Calculated properties

BiPd₆Zr (P4/mmm), neutral antisite Zr on the Pd sublattice (Zr_Pd) (next to 8 Pd and 4 Zr), 32-atom supercell, referenced to the pure elements by DFT-PBEsol => E_f 1.19 eV